{"compound": "dissociative ionization of gaseous SiH2(OH)2 into SiH(OH)2 + H⁺ + 2 e⁻ by electron impact", "method": "CCSD(T)//ωB97X-D3(BJ)", "remark": "not checked against measurements", "0 K thermochemical threshold energy [eV]": 17.65}
{"compound": "bare Cu(111)", "system": "Sn atom (in Br2Sn; bonded to 2 Br, and to 3 Cu of the surface) of reacted SnBr4 (split into Br2Sn (on Cu) and 2 × Br (on Cu)), coverage 1.14 per nm²", "method": "r2SCAN ΔSCF on r2SCAN+rVV10 geometries", "remark": "its lab check passed, but had no case like this; its calibration, in a metal, may not carry over; other products may be lower", "Sn 3d5/2 core-level binding energy (CLBE, Fermi-level reference, aligned to one measured peak) [eV]": 485.76}
{"compound": "isolated Be⁰–O⁰ atom pair", "system": "lowest potential curve found, separated-atom asymptote set to zero", "method": "scalar-relativistic MP2", "remark": "not checked against measurements", "interatomic potential at 0.05 Å [eV]": 6743.6, "interatomic potential at 0.15 Å [eV]": 1387.5, "interatomic potential at 0.2 Å [eV]": 818.4, "interatomic potential at 0.25 Å [eV]": 515.0, "interatomic potential at 0.3 Å [eV]": 341.1, "interatomic potential at 0.35 Å [eV]": 236.5}
{"compound": "S at the coincidence interface of Rh(111) with Ti(0001)", "system": "substituting on the most open Rh site, one solute atom per 1.00 nm², matched at 16:13 surface cells, rotated by 13.9°, Ti strained by 1.6% and 1.6%", "method": "DFT (r2SCAN)", "remark": "not checked against measurements; an idealized interface, with no sites tried inside the Ti; a lower, rearranged form isn't counted", "segregation energy ΔE_seg from a bulk Rh substitutional site (negative if bound) [eV]": -0.35}
{"compound": "gas-phase ion-pair formation e⁻ + Te(iPr) → Te⁻ + iPr⁺ + e⁻", "method": "r2SCAN-D4//ωB97X-D3(BJ)", "remark": "not checked against measurements; a structure keeps a stray imaginary mode", "0 K thermochemical threshold energy [eV]": 7.40}
{"compound": "NH2 adsorbed on Co/Si-terminated CoSi2(110)", "system": "simulation cell of 1.21 nm² in the surface plane", "method": "rev-vdW-DF2", "remark": "the surface itself rearranges; at best metastable in rev-vdW-DF2", "work function at a coverage of 14.0 per nm² [eV]": 2.51, "adsorbate Bader charge, averaged over the adlayer, at 14.0 adsorbates/nm² [e]": -0.70}
{"compound": "aq. reaction producing Si(OH)(SiH3)3 + H2 from H2O + SiH(SiH3)3", "system": "solutes in molecular (undissociated) form, 1 M in pure water, implicit solvation only", "method": "PBE0-D3(BJ)/SMD//B3LYP-D4", "remark": "checked against only a few measurements", "free-energy change ΔG from reactants to products at 25 °C [kJ/mol]": -27.4}
{"compound": "gas-phase dissociation cyclohexanone → C6H9O (SMILES O=C1[CH]CCCC1) + H", "method": "r2SCAN-D4//ωB97X-D3(BJ)", "remark": "not checked against measurements", "D_0 [eV]": 3.58}
{"compound": "amorphous In-Ga-Zn-O (In:Ga:Zn = 1:1:2)", "system": "O atom (bonded to 2 In and 2 Zn; 3.68 Å from the defect) at an O vacancy holding two H (charge +2; as one H on metal and a hydroxyl; the missing O was bonded to 3 In and 1 Zn; nearest metals Zn at 1.9 Å, In at 2.0 Å, In at 2.3 Å, In at 2.9 Å and Zn at 3.7 Å)", "method": "DFT (r2SCAN)", "remark": "not checked against measurements; a learned potential made the glass; without the cell's charged background, about 0.2 eV higher per unit of positive charge; with the core hole its sign may differ", "initial-state contribution to the O 1s binding energy shift from the average over O atoms in the defect-free film [eV]": -0.08, "initial-state chemical shift of the O 1s XPS binding energy from the same atom's defect-free value [eV]": 0.28}
{"compound": "an O vacancy in amorphous In-Zn oxide (In:Zn = 1:3)", "system": "mean over 6 sites with 2 In + 2 Zn around the O site, Fermi level at the conduction band minimum, against ½O2", "method": "hybrid DFT (HSE06)", "remark": "a learned potential made the glass; not checked against measurements", "formation energy in charge state +2 [eV]": 2.64}
{"compound": "YAlGe", "space_group": "Cmcm, #63", "system": "r²SCAN meta-GGA geometry, axes labelled b, c, a from longest to shortest", "method": "HSE06 + Boltzmann transport with a constant relaxation time", "remark": "the same calculation in r2SCAN missed its lab check on Hall coefficients for a constant mean free path; a component's sign depends on the scattering that is assumed; so anisotropic that a polycrystal's value can lie far from the mean", "ordinary Hall coefficient for B ∥ a and ωcτ ≪ 1 at 295 K (RH < 0 for electrons) [×10⁻¹⁰ m³/C]": -0.861, "normal Hall coefficient at 295 K (low field along b, negative for n-type conduction) [×10⁻¹⁰ m³/C]": -3.77, "295 K low-field ordinary Hall coefficient (B along c, electrons negative, holes positive) [×10⁻¹⁰ m³/C]": 7.61, "ordinary Hall effect (OHE) coefficient averaged over orientations at 295 K (weak field, negative for electrons) [×10⁻¹⁰ m³/C]": 0.993}
{"compound": "alpha-Al2O3", "space_group": "R-3c", "system": "interstitial O, charge +1, spin 1/2, about C1 symmetry, nucleus: O with 1 O at 1.33 Å and 3 Al at 1.90 to 2.08 Å, 1.33 Å from the atom with the most spin", "method": "hybrid DFT (HSE06)", "p-projected spin magnetization within the atom's PAW sphere [electrons]": 0.148}
{"compound": "reaction CH2NH* → CH2* + NH* on Mo/Si-terminated tetragonal MoSi2(110)", "method": "r2SCAN+rVV10//rev-vdW-DF2", "remark": "not checked against measurements", "reaction energy at infinite separation of the adsorbed species [eV]": -0.66}
{"compound": "YTe2", "space_group": "P4/nmm, #129", "system": "r2SCAN-relaxed structure", "method": "r2SCAN + Boltzmann transport with a constant mean free path", "remark": "this method missed its lab check; without dispersion, so weakly bound layers or chains may lie too far apart; may not be converged; so anisotropic that a polycrystal's value can lie far from the mean; numerically unsure, as it hardly conducts in one direction", "ordinary Hall coefficient for B ∥ a and ωcτ ≪ 1 at 295 K (RH < 0 for electrons) [×10⁻¹⁰ m³/C]": -15.5, "295 K low-field ordinary Hall coefficient (B along c, electrons negative, holes positive) [×10⁻¹⁰ m³/C]": -0.045, "ordinary Hall effect (OHE) coefficient averaged over orientations at 295 K (weak field, negative for electrons) [×10⁻¹⁰ m³/C]": -10.4}
{"compound": "Ru(0001)-(1×1)-H with H in all fcc hollows", "system": "surface Ru atom (bonded to 4 H and 9 Ru; 0.1 Å above the adsorbate-free surface's top heavy atom) beside adsorbed atomic N, at a coverage of 0.99/nm²", "method": "r2SCAN+rVV10", "remark": "at best metastable, as a reacted form is lower; a bond of the surface opens", "d_min(Ru–H) [Å]": 1.59, "maximum Ru–H bond length [Å]": 1.81, "shortest Ru–Ru bond length [Å]": 2.70, "maximum Ru–Ru bond length [Å]": 2.75}
{"compound": "an interstitial O2 molecule in amorphous InGaZnO4 (cooled at 3 K/ps)", "system": "at a site beside a void where it rests at charge 0 as a triplet O2 molecule, with O bonded to no metal, and O bonded to no metal", "method": "hybrid DFT (HSE06)", "remark": "a learned potential made the glass; not checked against measurements, and a related check on crystals missed; one site in one model", "(2-/0) charge transition level below the CBM [eV]": 0.29, "(1-/0) charge transition level below the CBM [eV]": 0.44, "(2-/1-) charge transition level below the CBM [eV]": 0.13}